DFT results

K3Cd2ZnSb3 (space group P-62m) by r²SCAN+rVV10 => formation energy -0.48 eV/atom
TaOsPt4Si (space group P4/mmm) by DFT (LDA) => inverse absorption coefficient α⁻¹ at 30.4 nm from time-dependent density functional theory 9.4 nm, inverse absorption coefficient α⁻¹ at 58.4 nm from time-dependent density functional theory 5.3 nm, TDDFT reflectance at 30.4 nm 2.47 %, TDDFT reflectance at 58.4 nm 24.3 %